CuY2SnS6 (P-6m2) by PET-OMat-S (machine-learned potential) -> minimum optical phonon frequency ω_min at the Γ point (imaginary modes negative) -78.55 1/cm
Ge2LaNi2 (I4/mmm, #139), uniaxial strain ∥ [001]: +0.5% by PBEsol -> minimum optical phonon frequency ω_min at the Γ point (imaginary modes negative) 27.14 1/cm
CW (P63mc, #186) by PBEsol -> minimum optical phonon frequency ω_min at the Γ point (imaginary modes negative) 20.83 1/cm
BiInPd2Sb2 (R3m, #160) by PET-OMat-S (machine-learned potential) -> minimum optical phonon frequency ω_min at the Γ point (imaginary modes negative) 40.37 1/cm
Se2W, two-dimensional (2D) nanosheet by GFN1-xTB (tight binding) -> minimum optical phonon frequency ω_min at the Γ point (imaginary modes negative) 180.5 1/cm
2H-MoTe2, biaxially strained by +2% in the (0001) plane by rVV10 -> minimum optical phonon frequency ω_min at the Γ point (imaginary modes negative) 22.77 1/cm
ScYN2 (P4/mmm) by LDA -> minimum optical phonon frequency ω_min at the Γ point (imaginary modes negative) -143.4 1/cm
AgBiS2 (R-3m, #166), uniaxial strain ∥ [11-20]: +3.6% by WC -> minimum optical phonon frequency ω_min at the Γ point (imaginary modes negative) 74.54 1/cm
La2PtSi6 (Amm2, #38) by PET-OMat-S (machine-learned potential) -> minimum optical phonon frequency ω_min at the Γ point (imaginary modes negative) -193.8 1/cm
alpha-LiMgP, uniaxial strain ∥ [110]: -0.5% by PBEsol -> minimum optical phonon frequency ω_min at the Γ point (imaginary modes negative) 306.7 1/cm, average electronic part of the relative permittivity 7.013, directionally averaged long-wavelength refractive index 2.648
AlGa3O6 (R3, #146), biaxially strained by +1.5% in the (0001) plane by PBE -> minimum optical phonon frequency ω_min at the Γ point (imaginary modes negative) 151.1 1/cm, average electronic part of the relative permittivity 4.225, directionally averaged long-wavelength refractive index 2.055, birefringence (n_e − n_o) -0.042
GeSi6Sn (R3m, #160), biaxially strained by +2.4% in the (0001) plane by SevenNet-0 (machine-learned potential) -> minimum optical phonon frequency ω_min at the Γ point (imaginary modes negative) 104.7 1/cm
Bi6Se5Te (P3m1, #156) by GFN1-xTB (tight binding) -> minimum optical phonon frequency ω_min at the Γ point (imaginary modes negative) 11.77 1/cm
Sb2Se2Te (R3m, #160), biaxially strained by +1% in the (0001) plane by PBE+D3(BJ) -> minimum optical phonon frequency ω_min at the Γ point (imaginary modes negative) 50.60 1/cm
AsGa2P (P3m1, #156) by GFN1-xTB (tight binding) -> minimum optical phonon frequency ω_min at the Γ point (imaginary modes negative) 44.87 1/cm
GeN8Si2Sn3 (Pm, #6) by SevenNet-0 (machine-learned potential) -> minimum optical phonon frequency ω_min at the Γ point (imaginary modes negative) 70.00 1/cm
Nb2PtS10Sn2 (Cm, #8) by PET-OMAD-S+D3(BJ) (machine-learned potential) -> minimum optical phonon frequency ω_min at the Γ point (imaginary modes negative) 43.08 1/cm
Mg10SSe8Te (Cm, #8) by PET-MAD-S 1.6 (machine-learned potential) -> minimum optical phonon frequency ω_min at the Γ point (imaginary modes negative) 46.08 1/cm
w-BN (P63mc), -0.75% biaxial strain in the (0001) plane by PBE -> minimum optical phonon frequency ω_min at the Γ point (imaginary modes negative) 476.4 1/cm
zinc-blende InN, biaxially strained by -2.4% in the (001) plane by PET-MAD-S 1.6 (machine-learned potential) -> minimum optical phonon frequency ω_min at the Γ point (imaginary modes negative) 459.9 1/cm
SnSiGe2 (Pmm2), at 2 GPa by PBE -> minimum optical phonon frequency ω_min at the Γ point (imaginary modes negative) 61.76 1/cm
WC-type CMo, ε = +1% along [0001], all other strain components zero by MACE-MPA-0 (machine-learned potential) -> minimum optical phonon frequency ω_min at the Γ point (imaginary modes negative) 436.4 1/cm
BaI3K (P4/mbm, #127) by PBE -> minimum optical phonon frequency ω_min at the Γ point (imaginary modes negative) -35.72 1/cm
CSi3O8 (P3m1) by SevenNet-l3i5 (machine-learned potential) -> minimum optical phonon frequency ω_min at the Γ point (imaginary modes negative) -208.8 1/cm